Compound, Space group, Method, Result
Ni4CaSb12, Im-3, r2SCAN, interband contribution to ε_2 at 3 eV 21; interband contribution to ε_2 at 5 eV 6.4
Sc6IrAg5, Cmmm, r2SCAN, interband contribution to ε_2 at 0.5 eV 64; interband contribution to ε_2 at 0.75 eV 22; interband contribution to ε_2 at 1 eV 12; interband contribution to ε_2 at 1.25 eV 10; interband contribution to ε_2 at 1.5 eV 10; interband contribution to ε_2 at 2 eV 8.0
HfCaAs2, R-3m, r2SCAN, interband contribution to ε_2 at 3 eV 6.2; interband contribution to ε_2 at 5 eV 12
Al4GaAg3Ba2, P-4m2, r2SCAN, interband contribution to ε_2 at 0.5 eV 83; interband contribution to ε_2 at 0.75 eV 44; interband contribution to ε_2 at 1 eV 28; interband contribution to ε_2 at 1.25 eV 21; interband contribution to ε_2 at 1.5 eV 21; interband contribution to ε_2 at 2 eV 15